1. RhAl in Pm-3m, interstitial I, most stable site, I next to 2 Al and 4 Rh, host Al displaced off the lattice sites: DFT-r2SCAN d_min(I-Al) 2.31 angstrom, d_min(I-Rh) 2.41 angstrom, off-center displacement of I from the vacancy at the nearest ideal Al site 1.52 angstrom
2. monoclinic hafnium(IV) oxide, Ca(Hf)-Vac(O) complex, charge -1, spin 1/2, on the O site with 3 Hf at a mean 2.08 Å, about C1 symmetry, nucleus: O with 3 Hf at 2.06 to 2.11 Å, 2.11 Å from the atom with the most spin: PBEsol on HSE06 geometries ¹⁷O hyperfine coupling (Axx + Ayy + Azz)/3 -5.25 MHz, uniaxial hyperfine constant b of the oxygen-17 nucleus (A∥ = a + 2b) -2.95 MHz, net spin within the atom's Voronoi cell 0.052 electrons
3. aqueous cleavage of the Si-C bond of Si(OH)3-CH2F (a cluster model of a low-k film, as made or after a plasma) by water, associative mechanism, in pure water, 3 extra water molecules treated explicitly: DLPNO-CCSD(T)/CBS//B3LYP-D4 plus ωB97M-V/SMD solvation (remark: this method missed its lab check; the change with temperature is unreliable) log10(k_Eyring/s⁻¹) per bond at 80 °C in pure water -16.6, log10(k_Eyring/s⁻¹) per bond at 160 °C in pure water -12.9
4. amorphous In-Ga-Zn-O (In:Ga:Zn = 1:1:4), Zn atom (bonded to 4 O; 3.81 Å from the defect) at interstitial H (charge +1; as a hydroxyl; nearest metals Zn at 2.4 Å, Zn at 2.4 Å, Zn at 2.5 Å, Zn at 2.7 Å and In at 2.7 Å): HSE06 on r2SCAN geometries (remark: such values missed their lab check; a learned potential made the glass) electric quadrupole interaction constant C_Q(⁶⁷Zn) 20.1 MHz
5. wurtzite ZnS with Mg on 16.7% of the cation sites, stress-free, one quasi-random Zn40Mg8S48 cell, uniform polarization reversal through the layered hexagonal structure: DFT (LDA) (remark: the same calculation in r2SCAN+rVV10 missed its lab check; real films switch at far lower fields) intrinsic Ec from the steepest slope of the path (forward) 37.5 MV/cm, intrinsic coercive field from max. dE/dP along the path, backward switching 37.4 MV/cm
6. α-quartz SiO2(10-10) with 7.6 vicinal silanols per nm², after adsorbing 6.1 HCl per nm², reaction HCl(g) → HCl(surface, split or whole), surface unit cell of 1.31 nm²: HSE06//r2SCAN+rVV10 (remark: not checked against measurements) cumulative average reaction energy up to this coverage, starting from zero -0.19 eV, ΔEr averaged over the coverage interval starting at 4.6 nm⁻² and ending at this coverage -0.15 eV
7. GaAl3P4 in P-43m, W on Ga's site, an ordered alloy: r2SCAN with HSE06 band edges ZPL position for hole capture by a center of charge 0 1.61 eV, relaxation energy for hole capture in charge state 0 0.09 eV, full width at half maximum of the emission band at 300 K for hole capture at charge 0 0.16 eV
8. Al2O3/GaN(0001) with N_O near the interface, 2.7 Å deep in a-Al2O3 on Ga-face GaN (0001), interface 1, 3 Al neighbours: DFT-HSE06 (remark: one site in one model; this method missed its lab check) position of the vertical 0 → -1 level above the top of the valence band of GaN 2.71 eV, structural relaxation energy after vertical charging, q = 0 to q = -1 1.24 eV, position of the vertical -1 → 0 level above the top of the valence band of GaN 0.29 eV, structural relaxation energy after vertical charging, q = -1 to q = 0 1.18 eV, configuration coordinate displacement ΔQ for the 0/-1 transition 1.9 amu^½ Å